DFT results

| Crystal | Symmetry | System | Theory | Remark | Result |
|---|---|---|---|---|---|
| Ir2AuZn3 | P4/mmm | Mg substituting for Zn (next to 4 Au, 4 Ir and 6 Zn), 1 in 12 | optB88-vdW | doubtful: it includes the strain energy of another functional's geometry | energy of substitution -0.5 eV |
| Sr8Cd2In2Sn3Si | Fmm2 | - | PET-OMAD-S (machine-learned potential) | - | formation energy from the elements -0.5 eV atom⁻¹ |
| AlNbO4 (aluminum niobate) | C2/c | - | HLE16 | doubtful | average electron effective mass 4.69 m_e |
| BaCaNi(010) slab | P2_1/m | 6.2 Å thick film | PBEsol | - | γ_surf 0.6 J/m^2 |
| TaNb3Ir5 | Imm2 | - | MACE-MPA-0 (machine-learned potential) | - | transverse elastic wave velocity in the polycrystal 2.567 km s⁻¹; Debye temperature from elastic constants 340.0 K |
| Ba2TiSe4(100) slab | I4/mmm | 7.4 Å thick film | optB88-vdW | doubtful: the cell's symmetry or starting geometry may have kept it from a lower structure | ionization potential (IP) 4.4 eV |
| AgLiCdSiSe4 | I-4 | - | r2SCAN | - | absorption edge at α = 10 μm⁻¹ 2.791 eV; reflectivity at 589 nm 22.23 %; refractive index at a wavelength of 589 nm 2.776; k at 589 nm 0.139; refractive index at a wavelength of 193 nm 2.304; k at 193 nm 1.489 |
| Nb5Ru6Pd(001) slab | Immm | 6.4 Å thick film | PBEsol | - | workfunction 4.8 eV |
| TaNb2AlB8 | P6/mmm | V substituting for Ta, 1 in 4 | r2SCAN | - | lattice parameter along the a axis 3.044 Å; lattice parameter c 13.44 Å; average of the 12 shortest interatomic distances from the doping site 2.387 Å; lattice volume change on a per-atom basis -0.855 % |
| TiAlTa2C4 | P2/m | neutral Ti-on-Al antisite defect, 32-atom supercell | PBEsol | - | mean density of states in a window of roughly ±0.4 eV centred on E_F 0.247 states/eV per atom |
| Fe3Al2Si3 | P-1 | Zn-for-Al substitution (15-fold site), site fraction 1/8 | r2SCAN | - | lattice parameter along the a axis 4.565 Å; cell parameter along the b axis 6.255 Å; lattice parameter c 7.408 Å; average of the 15 shortest interatomic distances from the doping site 2.770 Å; lattice volume change on a per-atom basis 0.084 % |
| Mn6Al11Tl | C2/m | close pair | r2SCAN | not the ground state | mean density of states in a window of roughly ±0.4 eV centred on E_F 0.475 states/eV per atom; DOS spin polarization near E_F -26.14 %; total spin moment m_s of the cell 30.61 Bohr magnetons; maximum local spin moment 3.029 Bohr magnetons; pair association energy (negative favors association) -0.144 eV |